Relaxed structures from a DFT study of the reaction O-H* + Si(OEt)4 + H2O → O-Si(OEt)3* + EtOH + H2O (first ligand exchange) on α-cristobalite SiO2(101) with 4.9 single silanols per nm²

They can include metastable forms, forms that only their symmetry keeps from distorting, and reference structures, such as a clean host or a free molecule. Many lattices were held, and may come from another functional. Learned potentials proposed many of the starting structures, and made any amorphous part.

A slab (8 C, 38 H, 69 O and 33 Si atoms), relaxed in r2SCAN+rVV10 with the first 40 atoms held:
148
Lattice="12.8567 0 0 -2.0524 12.6918 0 0 0 27.5" pbc="T T F"
H 7.08 2.814 6
H 3.353 5.987 6
H -0.375 9.16 6
H 8.755 12.333 6
H 1.73 0.184 6.474
H 10.859 3.357 6.474
H 7.132 6.53 6.474
H 3.405 9.703 6.474
O 5.86 1.102 7.332
O 2.133 4.275 7.332
O 11.262 7.448 7.332
O 7.535 10.621 7.332
Si 6.589 2.542 7.355
Si 2.862 5.715 7.355
Si -0.866 8.888 7.355
Si 8.264 12.061 7.355
Si 2.254 0.294 7.843
O 9.266 0.518 7.774
Si 11.383 3.467 7.843
O 5.539 3.691 7.774
Si 7.656 6.64 7.843
O 1.812 6.864 7.774
Si 3.929 9.813 7.843
O 10.942 10.037 7.774
O 0 2.816 7.898
O 9.129 5.989 7.898
O 5.402 9.162 7.898
O 1.675 12.335 7.898
Si 5.232 0.017 8.345
O 2.383 1.84 8.29
Si 1.505 3.19 8.345
O 11.512 5.013 8.29
Si 10.634 6.363 8.345
O 7.785 8.186 8.29
Si 6.907 9.536 8.345
O 4.058 11.358 8.29
O 7.806 2.577 8.414
O 4.078 5.75 8.414
O 0.351 8.923 8.414
O 9.48 12.096 8.414
Si 10.776 11.238 8.846
Si 9.109 1.722 8.851
O 10.409 2.68 8.864
Si 5.378 4.892 8.856
O 6.68 5.85 8.866
Si 1.645 8.065 8.853
O 2.957 9.011 8.868
O -0.773 12.189 8.868
O 5.258 0.647 9.832
O 1.556 3.835 9.822
O 10.667 7.015 9.821
O 6.929 10.115 9.851
O 1.389 7.502 10.344
O 10.526 10.66 10.331
O 8.956 1.152 10.355
O 5.208 4.315 10.357
O 0.145 2.12 11.21
O 9.215 5.343 11.217
Si 4.645 0.369 11.301
Si 0.909 3.546 11.265
Si 10.022 6.745 11.266
Si 6.322 9.937 11.333
O 1.87 11.614 11.273
O 5.522 8.541 11.463
O -0.135 4.728 11.616
O 9.005 7.941 11.65
O 5.356 11.189 11.63
O 3.601 1.55 11.668
Si -1.724 10.837 11.82
Si 9.469 1.38 11.875
Si 5.69 4.516 11.892
O 3.405 6.983 11.931
Si 1.939 7.648 11.859
O -0.263 10.177 11.881
O 10.934 0.749 12.122
O 7.171 3.907 12.134
O 9.59 2.951 12.241
O -1.592 12.393 12.227
O 5.788 6.073 12.301
O 2.082 9.191 12.321
O 5.827 0.433 12.403
Si 12.494 1.082 12.353
O 2.062 3.554 12.398
Si 8.715 4.301 12.358
O 11.186 6.733 12.388
Si 4.881 7.411 12.438
O 7.534 9.983 12.416
Si 1.237 10.574 12.353
Si -0.355 5.862 12.75
O 8.419 0.643 12.849
Si 3.385 2.703 12.788
O 4.665 3.696 12.84
O 0.923 6.844 12.84
Si 8.846 9.105 12.757
O 10.135 10.065 12.84
Si 5.116 12.305 12.784
O -0.114 1.755 13.821
O 8.933 4.994 13.826
O 1.176 11.273 13.796
O 4.757 7.883 13.97
H 0.799 1.699 14.144
H 9.851 4.984 14.139
O 3.046 2.078 14.246
O -0.717 5.147 14.174
O 8.598 8.429 14.235
O 4.877 11.636 14.226
H 6.148 2.016 14.331
H -0.358 4.261 14.31
H 8.636 7.464 14.271
H 5.342 8.517 14.423
H 1.803 11.113 14.531
H 5.536 11.011 14.581
H 3.687 1.481 14.677
H 2.484 8.53 15.041
H 7.267 9.259 15.126
O 6.385 9.642 15.32
C 6.168 1.831 15.408
H 0.844 9.034 15.509
O 5.176 0.811 15.67
H 7.158 1.439 15.658
H 4.863 3.475 15.886
H 6.589 3.866 15.924
C 1.821 8.722 15.887
O 2.569 11.005 16.06
C 5.849 3.097 16.167
H 6.317 9.802 16.266
H 1.694 7.786 16.438
Si 3.322 12.288 16.737
C 2.409 9.774 16.794
O 4.855 11.905 17.124
H 5.862 2.928 17.248
H 3.392 9.459 17.167
H 9.053 0.776 17.41
H 0.624 12.512 17.534
H 1.764 9.964 17.661
H 3.281 1.468 17.764
H 7.677 1.663 18.09
C 3.306 0.452 18.177
C 8.35 0.816 18.245
O 2.603 12.662 18.156
C 5.52 12.216 18.355
H 6.198 11.38 18.561
H 8.914 0.995 19.165
H 4.789 12.267 19.168
C 2.801 0.433 19.599
H 1.777 0.813 19.643
H 0.758 12.107 19.997
H 3.431 1.058 20.236

A slab (8 C, 38 H, 69 O and 33 Si atoms), relaxed in r2SCAN+rVV10 with the first 40 atoms held:
148
Lattice="12.8567 0 0 -2.0524 12.6918 0 0 0 27.5" pbc="T T F"
H 7.08 2.814 6
H 3.353 5.987 6
H -0.375 9.16 6
H 8.755 12.333 6
H 1.73 0.184 6.474
H 10.859 3.357 6.474
H 7.132 6.53 6.474
H 3.405 9.703 6.474
O 5.86 1.102 7.332
O 2.133 4.275 7.332
O 11.262 7.448 7.332
O 7.535 10.621 7.332
Si 6.589 2.542 7.355
Si 2.862 5.715 7.355
Si -0.866 8.888 7.355
Si 8.264 12.061 7.355
Si 2.254 0.294 7.843
O 9.266 0.518 7.774
Si 11.383 3.467 7.843
O 5.539 3.691 7.774
Si 7.656 6.64 7.843
O 1.812 6.864 7.774
Si 3.929 9.813 7.843
O 10.942 10.037 7.774
O 0 2.816 7.898
O 9.129 5.989 7.898
O 5.402 9.162 7.898
O 1.675 12.335 7.898
Si 5.232 0.017 8.345
O 2.383 1.84 8.29
Si 1.505 3.19 8.345
O 11.512 5.013 8.29
Si 10.634 6.363 8.345
O 7.785 8.186 8.29
Si 6.907 9.536 8.345
O 4.058 11.358 8.29
O 7.806 2.577 8.414
O 4.078 5.75 8.414
O 0.351 8.923 8.414
O 9.48 12.096 8.414
Si 10.777 11.239 8.845
Si 9.109 1.722 8.851
O 10.41 2.678 8.866
Si 5.378 4.893 8.858
O 6.682 5.848 8.865
Si 1.645 8.065 8.852
O 2.956 9.013 8.868
O -0.773 12.19 8.868
O 5.256 0.648 9.83
O 1.554 3.825 9.828
O 10.678 7.008 9.821
O 6.929 10.128 9.85
O 1.386 7.495 10.339
O 10.527 10.661 10.329
O 8.944 1.155 10.356
O 5.203 4.332 10.366
O 0.146 2.109 11.218
O 9.239 5.311 11.209
Si 4.626 0.361 11.287
Si 0.91 3.536 11.274
Si 10.028 6.725 11.261
Si 6.318 9.889 11.325
O 1.838 11.614 11.255
O 5.53 8.483 11.372
O -0.134 4.715 11.63
O 9 7.915 11.626
O 3.591 1.544 11.658
O 5.324 11.117 11.664
Si -1.742 10.83 11.826
Si 9.459 1.363 11.879
Si 5.684 4.519 11.904
O 3.401 6.984 11.936
Si 1.934 7.641 11.854
O -0.28 10.169 11.902
O 10.926 0.737 12.114
O 7.169 3.913 12.126
O -1.604 12.383 12.243
O 9.567 2.926 12.278
O 5.773 6.067 12.347
O 2.07 9.188 12.308
Si 1.225 10.569 12.343
O 5.817 0.412 12.383
Si 12.483 1.074 12.359
O 2.063 3.543 12.409
Si 8.714 4.294 12.362
O 11.186 6.725 12.388
Si 4.88 7.421 12.423
O 7.51 9.916 12.427
O 8.411 0.595 12.839
Si 3.386 2.69 12.787
O 4.669 3.675 12.842
Si -0.358 5.855 12.758
O 0.921 6.84 12.838
Si 8.842 9.06 12.754
O 10.108 10.053 12.827
Si 5.101 12.276 12.76
O -0.141 1.752 13.826
O 8.923 5.009 13.819
O 1.237 11.29 13.783
O 4.75 8.02 13.903
H 0.758 1.672 14.179
O 3.059 2.037 14.239
H 9.833 4.993 14.154
O -0.724 5.153 14.185
H 8.661 7.39 14.243
O 8.661 8.358 14.222
O 4.897 11.603 14.212
H -0.353 4.277 14.343
H 6.268 2.075 14.42
H 5.44 8.464 14.439
H 1.761 10.961 14.541
H 3.655 1.368 14.607
H 2.186 8.404 14.833
H 7.358 9.047 15.251
C 6.305 1.817 15.484
Si 4.132 11.844 15.615
O 5.5 0.626 15.689
H 7.351 1.601 15.74
O 6.477 9.149 15.661
O 2.895 10.809 15.842
C 1.981 8.573 15.891
H 6.355 10.076 15.925
H 0.969 8.97 16.006
H 4.721 3.148 16.074
H 6.339 3.853 16.144
C 5.763 2.942 16.328
H 4.012 9.109 16.335
H 7.812 5.741 16.412
H 2.037 7.608 16.4
C 3.004 9.507 16.479
O 5.322 11.581 16.702
H 8.437 7.348 16.827
H 6.034 7.817 16.868
C 8.08 6.4 17.242
H 5.824 2.699 17.392
O 5.744 7.099 17.457
H 2.838 9.654 17.551
H 8.911 5.946 17.791
C 5.109 11.671 18.123
C 6.887 6.628 18.154
H 4.033 11.665 18.341
H 5.4 9.56 18.497
H 5.509 12.635 18.457
H 6.586 5.689 18.63
H 6.876 10.538 18.594
C 5.805 10.524 18.815
H 7.165 7.326 18.961
H 5.68 10.61 19.898

A slab (8 C, 38 H, 69 O and 33 Si atoms), relaxed in r2SCAN+rVV10 with the first 40 atoms held:
148
Lattice="12.8567 0 0 -2.0524 12.6918 0 0 0 27.5" pbc="T T F"
H 7.08 2.814 6
H 3.353 5.987 6
H -0.375 9.16 6
H 8.755 12.333 6
H 1.73 0.184 6.474
H 10.859 3.357 6.474
H 7.132 6.53 6.474
H 3.405 9.703 6.474
O 5.86 1.102 7.332
O 2.133 4.275 7.332
O 11.262 7.448 7.332
O 7.535 10.621 7.332
Si 6.589 2.542 7.355
Si 2.862 5.715 7.355
Si -0.866 8.888 7.355
Si 8.264 12.061 7.355
Si 2.254 0.295 7.843
O 9.267 0.518 7.773
Si 11.383 3.467 7.843
O 5.539 3.691 7.773
Si 7.656 6.64 7.843
O 1.812 6.864 7.773
Si 3.929 9.813 7.843
O 10.941 10.037 7.773
O 0 2.816 7.898
O 9.129 5.989 7.898
O 5.402 9.162 7.898
O 1.675 12.335 7.898
Si 5.232 0.017 8.345
O 2.383 1.84 8.29
Si 1.505 3.19 8.345
O 11.512 5.013 8.29
Si 10.634 6.363 8.345
O 7.785 8.186 8.29
Si 6.907 9.536 8.345
O 4.058 11.358 8.29
O 7.806 2.577 8.414
O 4.078 5.75 8.414
O 0.351 8.923 8.414
O 9.481 12.096 8.414
Si 9.11 1.723 8.849
Si 10.778 11.239 8.845
O 10.409 2.68 8.864
Si 5.377 4.89 8.86
O 6.681 5.847 8.866
Si 1.645 8.063 8.85
O 2.956 9.013 8.869
O -0.772 12.19 8.868
O 5.262 0.662 9.83
O 1.547 3.863 9.803
O 10.683 7.007 9.822
O 6.903 10.111 9.859
O 1.385 7.483 10.333
O 10.54 10.669 10.336
O 8.964 1.147 10.351
O 5.198 4.304 10.359
O 0.204 2.094 11.186
Si 0.922 3.545 11.245
O 9.242 5.319 11.214
O 1.913 11.576 11.21
Si 4.666 0.341 11.298
Si 10.043 6.725 11.268
Si 6.349 9.88 11.36
O 5.587 8.464 11.469
O -0.151 4.688 11.625
O 9.03 7.921 11.646
O 3.59 1.476 11.716
O 5.349 11.088 11.741
Si 1.96 7.605 11.84
Si -1.7 10.832 11.822
Si 9.493 1.365 11.867
Si 5.696 4.468 11.895
O 3.429 6.953 11.887
O -0.233 10.179 11.872
O 10.966 0.749 12.104
O 7.187 3.869 12.093
Si 12.524 1.084 12.341
O 9.603 2.93 12.256
O 2.113 3.59 12.331
Si 8.722 4.28 12.348
O 5.785 6.01 12.343
O 2.093 9.148 12.308
Si 1.284 10.549 12.302
O -1.57 12.384 12.253
O 5.857 0.404 12.395
O 11.209 6.716 12.389
O 7.585 9.958 12.412
Si 4.893 7.364 12.452
O 8.455 0.6 12.832
Si 3.373 2.68 12.781
O 4.697 3.609 12.846
Si -0.343 5.833 12.755
O 0.951 6.798 12.827
Si 8.89 9.075 12.769
O 10.177 10.044 12.842
Si 5.14 12.28 12.809
O 1.347 11.312 13.716
O -0.087 1.793 13.794
O 8.909 4.98 13.816
O 4.724 7.858 13.962
H 0.849 1.848 14.06
H 9.82 4.985 14.147
O 2.883 2.138 14.23
O -0.694 5.126 14.184
O 8.682 8.399 14.243
H -0.382 4.219 14.294
H 8.624 7.435 14.267
O 4.986 11.627 14.287
H 6.45 2.092 14.365
H 5.368 8.418 14.474
H 1.702 10.912 14.535
H 3.25 1.393 14.738
H 2.079 8.403 14.931
H -0.89 12.077 14.881
H 6.04 10.28 14.99
H 4.569 12.16 14.996
H 7.196 9.225 15.104
H 7.859 1.72 15.384
C 6.896 2.236 15.352
O 6.284 9.419 15.379
H 7.077 3.307 15.476
C 2.139 8.367 16.02
C -0.954 11.904 15.956
H 3.97 9.503 16.137
O 2.322 10.756 16.128
H -0.531 10.918 16.168
H 10.848 11.897 16.244
O 5.783 0.31 16.314
O 3.203 0.418 16.302
H 2.618 7.421 16.285
C 5.977 1.745 16.44
H 5.002 2.24 16.378
H 1.128 8.38 16.437
H 1.374 1.276 16.536
C 2.957 9.519 16.544
C 1.825 0.296 16.719
Si 2.395 12.21 16.837
H 6.405 1.94 17.429
H 3.012 9.516 17.637
H 1.804 0.109 17.799
O 2.369 11.97 18.438
H 4.094 1.967 18.795
H 6.034 0.379 19.128
C 5.014 0.114 19.434
C 4.183 1.352 19.695
H 3.178 1.077 20.023
H 3.039 12.197 20.339
H 4.646 1.96 20.477

A slab (8 C, 38 H, 69 O and 33 Si atoms), relaxed in r2SCAN+rVV10 with the first 40 atoms held:
148
Lattice="12.8567 0 0 -2.0524 12.6918 0 0 0 27.5" pbc="T T F"
H 7.08 2.814 6
H 3.353 5.987 6
H -0.375 9.16 6
H 8.755 12.333 6
H 1.73 0.184 6.474
H 10.859 3.357 6.474
H 7.132 6.53 6.474
H 3.405 9.703 6.474
O 5.86 1.102 7.332
O 2.133 4.275 7.332
O 11.262 7.448 7.332
O 7.535 10.621 7.332
Si 6.589 2.542 7.355
Si 2.862 5.715 7.355
Si -0.866 8.888 7.355
Si 8.264 12.061 7.355
Si 2.254 0.295 7.843
O 9.267 0.518 7.773
Si 11.383 3.467 7.843
O 5.539 3.691 7.773
Si 7.656 6.64 7.843
O 1.812 6.864 7.773
Si 3.929 9.813 7.843
O 10.941 10.037 7.773
O 0 2.816 7.898
O 9.129 5.989 7.898
O 5.402 9.162 7.898
O 1.675 12.335 7.898
Si 5.232 0.017 8.345
O 2.383 1.84 8.29
Si 1.505 3.19 8.345
O 11.512 5.013 8.29
Si 10.634 6.363 8.345
O 7.785 8.186 8.29
Si 6.907 9.536 8.345
O 4.058 11.358 8.29
O 7.806 2.577 8.414
O 4.078 5.75 8.414
O 0.351 8.923 8.414
O 9.481 12.096 8.414
Si 9.11 1.723 8.85
Si 10.779 11.24 8.847
O 10.409 2.68 8.864
Si 5.377 4.891 8.858
O 6.681 5.847 8.865
Si 1.645 8.064 8.852
O 2.956 9.013 8.869
O -0.772 12.191 8.867
O 5.257 0.651 9.835
O 1.546 3.862 9.803
O 10.682 7.009 9.821
O 6.92 10.107 9.858
O 1.381 7.495 10.339
O 10.546 10.676 10.341
O 8.958 1.155 10.355
O 5.198 4.306 10.357
O 0.172 2.114 11.185
Si 0.901 3.56 11.24
O 9.208 5.349 11.212
O 1.875 11.603 11.246
Si 4.649 0.359 11.305
Si 10.025 6.745 11.261
Si 6.333 9.903 11.348
O 5.533 8.509 11.464
O -0.166 4.715 11.601
O 9.021 7.955 11.622
O 3.593 1.52 11.7
O 5.362 11.151 11.672
Si -1.72 10.852 11.837
Si 9.473 1.392 11.874
Si 5.682 4.497 11.894
O 3.406 6.967 11.911
Si 1.939 7.623 11.852
O -0.256 10.196 11.923
O 10.942 0.77 12.126
O 7.168 3.891 12.117
O 9.59 2.961 12.244
Si 12.501 1.107 12.348
O 2.08 3.602 12.338
O 5.781 6.048 12.311
O 2.072 9.166 12.323
Si 1.264 10.568 12.34
O -1.593 12.408 12.26
O 5.836 0.412 12.409
Si 8.704 4.307 12.351
O 11.182 6.727 12.392
O 7.547 9.959 12.426
Si 4.875 7.391 12.452
Si -0.366 5.844 12.746
O 8.421 0.65 12.846
Si 3.36 2.712 12.775
O 4.667 3.664 12.846
O 0.922 6.817 12.831
Si 8.866 9.087 12.764
O 10.138 10.075 12.847
Si 5.134 12.294 12.787
O -0.103 1.827 13.795
O 8.907 5.003 13.819
O 1.346 11.327 13.756
O 4.728 7.866 13.969
H 0.832 1.863 14.067
H 9.823 5.01 14.136
O 2.879 2.146 14.217
O -0.717 5.113 14.163
H 8.625 7.416 14.233
O 8.675 8.381 14.226
O 5.011 11.564 14.227
H -0.42 4.198 14.25
H 6.327 2.001 14.477
H 5.379 8.415 14.486
H 1.648 10.928 14.595
H 3.34 1.472 14.748
H 2.02 8.443 14.987
H 6.078 10.249 14.957
H 4.58 12.026 14.982
H -0.746 12.325 15.026
H 7.21 9.18 15.116
O 6.306 9.406 15.392
C 6.214 2.382 15.495
H 5.169 2.661 15.647
H 6.822 3.288 15.575
C 2.17 8.387 16.068
H 3.951 9.6 16.068
C -0.818 12.213 16.109
O 2.256 10.785 16.226
O 6.009 0.093 16.35
H 2.716 7.462 16.268
O 3.433 0.575 16.37
H 7.739 1.155 16.403
H -0.479 11.206 16.368
H -1.868 12.311 16.399
C 6.673 1.369 16.515
H 1.68 1.579 16.604
H 1.197 8.342 16.563
C 2.973 9.564 16.553
C 2.056 0.574 16.818
Si 2.522 12.236 16.903
H 6.507 1.731 17.535
H 3.117 9.535 17.638
H 2.043 0.428 17.904
O 2.484 12.038 18.51
H 4.484 2.056 18.736
H 6.229 0.278 19.251
C 5.169 0.15 19.506
C 4.481 1.489 19.672
H 3.443 1.352 19.981
H 4.991 2.086 20.433
H 3.072 12.27 20.437

A slab (8 C, 38 H, 69 O and 33 Si atoms), relaxed in r2SCAN+rVV10 with the first 40 atoms held:
148
Lattice="12.8567 0 0 -2.0524 12.6918 0 0 0 27.5" pbc="T T F"
H 7.08 2.814 6
H 3.353 5.987 6
H -0.375 9.16 6
H 8.755 12.333 6
H 1.73 0.184 6.474
H 10.859 3.357 6.474
H 7.132 6.53 6.474
H 3.405 9.703 6.474
O 5.86 1.102 7.332
O 2.133 4.275 7.332
O 11.262 7.448 7.332
O 7.535 10.621 7.332
Si 6.589 2.542 7.355
Si 2.862 5.715 7.355
Si -0.866 8.888 7.355
Si 8.264 12.061 7.355
Si 2.254 0.295 7.843
O 9.267 0.518 7.773
Si 11.383 3.467 7.843
O 5.539 3.691 7.773
Si 7.656 6.64 7.843
O 1.812 6.864 7.773
Si 3.929 9.813 7.843
O 10.941 10.037 7.773
O 0 2.816 7.898
O 9.129 5.989 7.898
O 5.402 9.162 7.898
O 1.675 12.335 7.898
Si 5.232 0.017 8.345
O 2.383 1.84 8.29
Si 1.505 3.19 8.345
O 11.512 5.013 8.29
Si 10.634 6.363 8.345
O 7.785 8.186 8.29
Si 6.907 9.536 8.345
O 4.058 11.358 8.29
O 7.806 2.577 8.414
O 4.078 5.75 8.414
O 0.351 8.923 8.414
O 9.481 12.096 8.414
Si 9.11 1.723 8.85
Si 10.779 11.24 8.846
O 10.409 2.68 8.864
Si 5.377 4.89 8.858
O 6.68 5.847 8.865
Si 1.645 8.064 8.853
O 2.956 9.012 8.869
O -0.772 12.191 8.868
O 5.259 0.656 9.833
O 1.546 3.864 9.802
O 10.68 7.009 9.821
O 6.917 10.106 9.858
O 1.384 7.503 10.344
O 10.547 10.675 10.341
O 8.958 1.154 10.355
O 5.196 4.299 10.354
O 0.169 2.117 11.182
Si 0.901 3.562 11.238
O 9.204 5.35 11.213
O 1.879 11.6 11.231
Si 4.648 0.359 11.299
Si 10.023 6.746 11.262
Si 6.332 9.904 11.35
O 5.536 8.508 11.472
O -0.165 4.719 11.6
O 9.021 7.958 11.621
O 3.587 1.516 11.696
O 5.36 11.15 11.674
Si -1.721 10.854 11.837
Si 9.472 1.392 11.874
Si 5.681 4.489 11.891
O 3.405 6.974 11.921
Si 1.937 7.63 11.861
O -0.257 10.198 11.927
O 10.941 0.77 12.125
O 7.167 3.885 12.115
O 9.59 2.961 12.243
Si 12.5 1.11 12.345
O 2.081 3.603 12.335
O 5.779 6.041 12.302
O 2.068 9.172 12.336
Si 1.265 10.577 12.334
O -1.594 12.411 12.256
O 5.833 0.415 12.405
Si 8.702 4.305 12.351
O 11.179 6.728 12.393
O 7.549 9.964 12.425
Si 4.88 7.385 12.454
Si -0.367 5.846 12.746
O 8.421 0.649 12.845
Si 3.356 2.707 12.771
O 4.667 3.654 12.844
O 0.918 6.82 12.835
Si 8.866 9.09 12.763
O 10.139 10.077 12.848
Si 5.13 12.297 12.786
O 1.367 11.371 13.729
O -0.102 1.831 13.791
O 8.903 5.001 13.819
O 4.751 7.846 13.978
H 0.834 1.872 14.058
H 9.819 5.006 14.139
O 2.87 2.14 14.212
H -0.421 4.197 14.248
O -0.719 5.112 14.162
H 8.625 7.42 14.235
O 8.671 8.385 14.224
O 5.003 11.57 14.229
H 6.239 1.979 14.549
H 5.399 8.402 14.491
H 1.524 10.973 14.607
H 3.308 1.444 14.734
H -0.819 12.295 14.945
H 6.063 10.253 14.971
H 4.513 11.997 14.967
H 7.209 9.196 15.114
H 3.527 9.58 15.289
O 6.303 9.408 15.396
C 6.139 2.316 15.584
H 6.762 3.207 15.701
H 5.099 2.602 15.757
H 2.195 8.698 16.042
C -0.919 12.181 16.027
C 2.902 9.52 16.183
O 2.089 10.724 16.228
O 3.333 0.521 16.345
H -0.599 11.171 16.296
H -1.976 12.291 16.287
O 3.847 12.688 16.347
H 7.652 1.022 16.418
H 1.585 1.542 16.535
C 6.591 1.251 16.554
C 1.947 0.534 16.756
Si 2.4 12.166 16.9
H 4.301 8.386 17.31
C 3.734 9.313 17.424
H 6.448 1.573 17.59
H 4.461 10.119 17.554
H 1.902 0.386 17.841
H 3.107 9.248 18.316
O 2.333 12.009 18.51
H 4.393 2.042 18.639
H 6.056 0.237 19.314
C 4.98 0.144 19.509
C 4.318 1.504 19.589
H 3.259 1.401 19.835
H 4.793 2.112 20.363
H 2.814 12.3 20.456

A slab (8 C, 38 H, 69 O and 33 Si atoms), relaxed in r2SCAN+rVV10 with the first 40 atoms held:
148
Lattice="12.8567 0 0 -2.0524 12.6918 0 0 0 27.5" pbc="T T F"
H 7.08 2.814 6
H 3.353 5.987 6
H -0.375 9.16 6
H 8.755 12.333 6
H 1.73 0.184 6.474
H 10.859 3.357 6.474
H 7.132 6.53 6.474
H 3.405 9.703 6.474
O 5.86 1.102 7.332
O 2.133 4.275 7.332
O 11.262 7.448 7.332
O 7.535 10.621 7.332
Si 6.589 2.542 7.355
Si 2.862 5.715 7.355
Si -0.866 8.888 7.355
Si 8.264 12.061 7.355
Si 2.254 0.294 7.843
O 9.266 0.518 7.774
Si 11.383 3.467 7.843
O 5.539 3.691 7.774
Si 7.656 6.64 7.843
O 1.812 6.864 7.774
Si 3.929 9.813 7.843
O 10.942 10.037 7.774
O 0 2.816 7.898
O 9.129 5.989 7.898
O 5.402 9.162 7.898
O 1.675 12.335 7.898
Si 5.232 0.017 8.345
O 2.383 1.84 8.29
Si 1.505 3.19 8.345
O 11.512 5.013 8.29
Si 10.634 6.363 8.345
O 7.785 8.186 8.29
Si 6.907 9.536 8.345
O 4.058 11.358 8.29
O 7.806 2.577 8.414
O 4.078 5.75 8.414
O 0.351 8.923 8.414
O 9.48 12.096 8.414
Si 9.105 1.722 8.844
Si 5.38 4.893 8.849
O 10.411 2.673 8.866
O 6.68 5.853 8.865
Si 1.649 8.063 8.851
O 2.954 9.017 8.87
Si 10.776 11.241 8.85
O -0.77 12.185 8.871
O 1.572 3.824 9.823
O 10.699 7.015 9.817
O 6.915 10.162 9.838
O 5.234 0.601 9.857
O 8.892 1.148 10.333
O 5.215 4.3 10.339
O 1.432 7.469 10.339
O 10.523 10.693 10.35
O 0.218 2.063 11.212
O 9.281 5.277 11.168
Si 10.048 6.699 11.25
Si 0.952 3.507 11.273
O 5.485 8.505 11.279
Si 6.287 9.915 11.305
Si 4.66 0.361 11.353
O 1.832 11.625 11.382
O -0.131 4.662 11.608
O 9.006 7.876 11.613
O 3.634 1.557 11.721
O 5.305 11.116 11.719
Si 9.462 1.334 11.834
Si 5.735 4.506 11.859
Si 1.94 7.611 11.868
Si 11.06 10.826 11.868
O 10.93 0.672 11.953
O 3.423 6.998 12.037
O -0.33 10.16 11.96
O 7.213 3.892 12.076
O 9.619 2.894 12.24
O 5.856 6.079 12.222
Si 12.449 1.076 12.333
Si 8.759 4.257 12.322
Si 4.95 7.407 12.342
O 2.034 9.162 12.313
O 5.852 0.39 12.44
O 2.105 3.555 12.397
O 11.207 6.689 12.379
O 7.477 9.866 12.406
Si 1.183 10.54 12.385
O -1.656 12.358 12.372
Si -0.349 5.793 12.742
O 8.459 0.588 12.836
Si 3.445 2.736 12.827
O 4.705 3.749 12.829
O 0.931 6.781 12.826
Si 8.788 8.997 12.755
O 10.056 10.005 12.843
Si 5.14 12.27 12.866
O -0.273 1.883 13.736
O 8.976 4.982 13.774
O 5.023 8.009 13.861
O 1.261 11.109 13.904
H 9.883 4.933 14.116
H -0.623 8.647 14.103
H -0.403 4.146 14.235
O -0.701 5.066 14.16
H 8.677 7.317 14.216
H 5.896 8.237 14.202
O 8.529 8.272 14.193
O 3.341 2.194 14.335
O 5.109 11.709 14.361
H 0.483 11.013 14.498
H 12.482 1.349 14.558
H 2.631 1.605 14.634
H 4.444 11.05 14.699
H 8.87 11.772 14.722
H 3.721 9.131 14.766
H 2.591 10.205 14.805
H 10.019 1.39 15.139
C -0.681 8.5 15.183
O 3.405 9.911 15.252
H -1.156 7.532 15.364
H 10.376 9.663 15.37
H 0.332 8.464 15.593
O -0.803 10.861 15.646
C 8.943 12.252 15.705
H 4.54 0.062 15.755
H 8.938 0.141 15.754
O 12.295 0.202 15.791
C -1.49 9.595 15.825
C 9.921 0.599 15.887
O 1.936 0.652 16.135
Si -1.265 12.235 16.418
H 8.879 11.476 16.476
H 3.336 1.948 16.845
C 2.138 12.662 16.785
H 9.983 1.047 16.882
H 11.241 9.415 16.899
C 3.041 0.915 17.037
H 1.855 11.621 16.963
H 5.023 0.212 17.451
O -1.544 11.923 17.983
H 2.672 0.85 18.067
H -0.116 10.426 18.245
C -0.742 11.102 18.842
H 10.553 9.662 19.219
H -0.07 11.756 19.41
C -1.64 10.328 19.777
H 10.6 11.012 20.364
H -1.04 9.723 20.462
